First-principles data

Q: What does B2GP-PLYP-D3(BJ)//ωB97X-D3(BJ) give for gaseous Mo(O)Et (name: ethyloxomolybdenum) (remark: the doublet is spin-contaminated, so the true gap may differ much)?
A: The relative electronic energy of the doublet state (quartet = 0) is 0.41 eV.

Q: What does ωB97M-V//ωB97X-D3(BJ) give for gaseous Co(NH2)⁻ (quartet, anion of: amidocobalt) (remark: the doublet is spin-contaminated, so the true gap may differ much)?
A: The relative electronic energy of the doublet state (quartet = 0) is 0.49 eV.

Q: What does ωB97M-V//ωB97X-D3(BJ) give for gaseous CoMe⁻ (quartet, anion of: methylcobalt) (remark: the doublet is spin-contaminated, so the true gap may differ much; a ground state's spin is unsure)?
A: The relative electronic energy of the doublet state (quartet = 0) is 0.35 eV.

Task: estimate the PBE0-D3(BJ)//ωB97X-D3(BJ) result for gaseous Ta(OMe)⁻ (quartet, anion of: methoxotantalum) (remark: the doublet is spin-contaminated, so the true gap may differ much).
Answer: relative electronic energy of the doublet state (quartet = 0) 0.32 eV

Q: What does B2GP-PLYP-D3(BJ)//ωB97X-D3(BJ) give for gaseous Ir(acac)⁻ (quartet, anion of: (acetylacetonato)iridium) (remark: a ground state's spin is unsure)?
A: The relative electronic energy of the doublet state (quartet = 0) is 0.23 eV.

Task: estimate the PBE0-D3(BJ)//ωB97X-D3(BJ) result for gaseous ZrCp2⁻ (quartet, anion of: bis(cyclopentadienyl)zirconium).
Answer: relative electronic energy of the doublet state (quartet = 0) 0.36 eV